DFT results

According to HSE06 hybrid DFT, a Zn_Co center in Ba2CoAgN (space group P4/mmm) (1-in-6 replacement) has an electronic DOS in a window of about ±0.4 eV centered on the Fermi energy of 0.406 states/eV per atom.
According to DFT (PBEsol), SrMoF6 (space group Fm-3m) (remark: without LO-TO splitting) has a highest optical phonon frequency at Γ of 633 cm-1.
At the r2SCAN+SOC level, a (101)-oriented surface of Ti5RhSb2 (space group I4/mcm) (11.5 Å slab) shows a work function Φ of 3.82 eV.
At the MS-B86bl level, a C_Ge center in Si2GeSn (space group Ama2) (1-in-8 replacement) (remark: doubtful: it includes the strain energy of another functional's geometry) shows a substitution energy E_sub of 1.95 eV.
According to DFT-LDA, a (10-10)-oriented surface of Bi2AsTe (space group R-3m) (5.2 Å slab) has a work function Φ of 4.07 eV.
At the vdW-DF-cx level, a (010)-oriented surface of Sc6IrCo5 (space group Cmmm) (6.6 Å slab) (remark: doubtful: it includes the strain energy of another functional's geometry) shows an E_surf of 2.28 J/m^2.
At the r2SCAN meta-GGA level, Ti6TaCo5 (space group Immm) (remark: doubtful) shows a wavenumber of the lowest-lying optical phonon at the Brillouin zone centre (negative if imaginary) of 118.9 cm-1.
According to r2SCAN meta-GGA, a v_Sr^× center (next to 12 Rh and 4 Sr) in Sr3CaRh8 (space group Cm) (supercell size: 36 atoms) (remark: doubtful: the average over energy may be far from the value at the Fermi level itself, and can even change the other way) has an electronic DOS in a window of about ±0.4 eV centered on the Fermi energy of 1.078 states/eV per atom.